- Li4SSe (R-3m), (11-20) surface, 8.3 Å film: PBE+D4 valence band maximum below the vacuum level 5.31 eV
- lanthanum diantimonide (Cmce, orthorhombic), (110) face, 4.4 Å slab: WC (remark: doubtful: it includes the strain energy of another functional's geometry) γ_surf 0.60 J/m2
- platinum dibismuthide (I4/mmm, tetragonal): DFT (PBEsol) mean density of states in a window of roughly ±0.2 eV centred on E_F 0.439 states/eV per atom, mean Fermi speed 7.542 10⁵ m/s, Voigt–Reuss–Hill shear modulus 17.45 GPa, Young's modulus (Voigt–Reuss–Hill average) 48.03 GPa, elastic tensor component C11 95.25 GPa, elastic tensor component C12 71.39 GPa
- ordered NbAs0.5P0.5 (Imm2, orthorhombic), (100) face, 8.5 Å slab: revPBE workfunction 4.48 eV
- Ti4CN (I-4m2), (100) surface, 4.2 Å film: DFT (LDA) (remark: doubtful: it includes the strain energy of another functional's geometry) γ_surf 2.27 J/m2
- GeSSe, substitutional arsenic on the selenium site in a sheet, 1 out of 12: DFT (LDA) (remark: doubtful: it includes the strain energy of another functional's geometry) substitution energy 1.08 eV
- MoCr2Si6 (C222, orthorhombic), neutral molybdenum vacancy, pure-element reservoirs, 36-atom supercell: DFT (LDA) (remark: doubtful: it includes the strain energy of another functional's geometry) E_f 3.27 eV
- SnSi3C2Ge2 (P3m1), Ga substituting for Sn, 1 in 4: DFT (LDA) (remark: doubtful: it includes the strain energy of another functional's geometry) substitution energy -1.06 eV
- Si2CGe (Pmn21, orthorhombic), (100) face, 8.5 Å slab: DFT (PBEsol) mean nearest-neighbour distance 1.991 Å, film thickness measured between the outermost atomic centers 8.091 Å, minimum atomic pair distance r_min 1.800 Å
- TiPtSiGe (Pmn21, orthorhombic), (100) face, 5.4 Å slab: DFT (PBE) γ_surf 1.48 J/m2
- In5NP2As2 (Cm, monoclinic), neutral indium vacancy (site 5 of 5), 30-atom supercell: DFT (PBEsol) (remark: doubtful) total spin moment per cell 0.333 μ_B, maximum local spin moment 0.046 μ_B
- Y2Sc3N5 (C2/m), neutral Sc vacancy (site 1 of 2), 30-atom cell: DFT (PBEsol) (remark: doubtful: the moment doesn't fit the electron count, so bands are partly filled on this k-mesh) total spin moment per cell 0.825 μ_B, maximum local spin moment 0.237 μ_B
- B2 MgLi (Pm-3m, cubic), (110) face, 4.8 Å slab: DFT (PBEsol) mean nearest-neighbour distance 3.034 Å, film thickness measured between the outermost atomic centers 3.420 Å, minimum atomic pair distance r_min 3.005 Å
- ordered InP0.5As0.5 (P-4m2, tetragonal), neutral phosphorus vacancy, 32-atom supercell: DFT (LDA) mean outward relaxation of the nearest neighbours around the defect -0.284 Å, maximum atomic displacement in the host lattice 0.305 Å
- Cs4SnPb3I12 (Im-3m, cubic): DFT (PBEsol) hole conductivity effective mass (directional harmonic mean) 0.088 m_e
- Ge3SSeTe (P3m1, trigonal), two-dimensional (2D) nanosheet, 2L: HSE03 theoretical bandgap energy 0.00 eV
- CaAl2Si2 (P-3m1), (11-20) surface, 6.2 Å film: MACE-MPA-0 (machine-learned potential) γ_surf 0.94 J/m2
- ordered Al0.75Ga0.25As (Pm-3m, cubic): GFN1-xTB (tight binding) Voigt–Reuss–Hill shear modulus 30.37 GPa, Young's modulus (Voigt–Reuss–Hill average) 81.36 GPa, enthalpy of mixing ΔH_mix from the Fm-3m end members AlAs and GaAs -9.183 meV/atom
- Ge2BiSbTe5 (Cm), neutral Te vacancy (site 2 of 5), 36-atom cell, from the pure elements: DFT (PBEsol) E_f 1.13 eV
- SnPtS4 (Imma, orthorhombic), (110) face, 5.1 Å slab: DFT (PBE) valence band maximum below the vacuum level 5.53 eV
- Cs2PbSnI5Br (Pmmm, orthorhombic): revPBE+D3(BJ) electron band mass 0.12 m_e
- ordered Ge0.25Si0.75 (R3m, rhombohedral), (11-20) face, H-passivated thin film, t = 9.7 Å: PW91 valence band maximum below the vacuum level 4.68 eV
- Fe6PtNi (P4/mmm), neutral Fe vacancy (next to 10 Fe and 4 Pt), 32-atom cell, from the pure elements: rev-vdW-DF2 (remark: doubtful: it includes the strain energy of another functional's geometry) E_f 1.82 eV
- MgCd5O6 (P3m1, trigonal): DFT (PBE) volume per atom 16.1 Å^3/atom